Li<sub>2</sub>AlGaI<sub>8</sub> (C2)
functional: LDA
remark: doubtful: it includes the strain energy of another functional's geometry
ΔH<sub>mix</sub> relative to LiGaI<sub>4</sub> (I-4) and LiAlI<sub>4</sub> (I-4): 0.097 meV/atom